r²SCAN predicts that MgHf₃N in Cmcm, no. 63 has a L* (CIELAB colour) of 76, an a* of -1, a b* value of 4 and a metric chroma C*ab of 4.
GW (G0W0@HSE06) predicts that AgCuIn₂Se₄ in I4̄2m, no. 121 has a quasiparticle weight at the valence band maximum of 0.73 and a quasiparticle renormalization factor Z at the CBM of 0.77.
r2SCAN shifted to the HSE06 gap predicts that YZrSbO₆ in P3̄1c, no. 163 has an ordinary index no at 589 nm (E ⊥ c) of 1.99 and a refractive index along the c axis at 589 nm of 1.88.
r2SCAN+U predicts that CuHF₃ in P2₁/c, no. 14 has a magnetization M of 0.0 Bohr magnetons per atom.
r²SCAN predicts that La₂(CN₂)₃ in C2/m, no. 12 has a linear pressure coefficient of Eg of 8.6 meV/GPa, a theoretical slope of Eg versus the natural logarithm of volume of -0.68 eV, a theoretical dE_g^dir/d ln V of -0.85 eV and a modulus of hydrostatic compression of 79.9 GPa.
r²SCAN predicts that Pd₈Ga in I4/mmm, no. 139 has an interband imaginary permittivity ε″ at 3 eV of 9.5 and an interband imaginary permittivity ε″ at 5 eV of 5.5.
r²SCAN gives Sc₄MgPdZn₂ in R3̄m, no. 166 an interband imaginary permittivity ε″ at 0.5 eV of 82, an interband imaginary permittivity ε″ at 0.75 eV of 30, an interband imaginary permittivity ε″ at 1 eV of 18, an interband imaginary permittivity ε″ at 1.25 eV of 20, an interband imaginary permittivity ε″ at 1.5 eV of 17 and an interband imaginary permittivity ε″ at 2 eV of 15.
r2SCAN+rVV10 gives LiSr2CeTe4 in P2/m an E_hull of 39 meV/atom, a cohesive energy (E_coh) of 4.23 eV per atom, a ρ_calc of 5.06 g/cm³ and a formation energy per atom including spin-orbit coupling of -1.737 eV per atom.